First-principles data

PBE+D3(BJ) predicts that TaMoS2Se2 (space group P3m1, No. 156) (-1.5% biaxial strain in the (0001) plane) has an ε_zz (z normal to the (0001) plane) of 0.392 %.
PET-OMat-S (machine-learned potential) predicts that MgZn5As4 (space group P-42m, No. 111) has a formation energy from the elements of -0.06 eV atom⁻¹.
PBE0@PBE predicts that disodium carbonate (space group C2/m, No. 12) (-1.5% biaxial strain in the (001) plane) has a calculated minimum direct band gap of 6.525 eV.
DFT (LDA) gives InGaAl2O6 (space group R3, No. 146) (at 7.5 GPa) a calculated E_gap of 3.47 eV.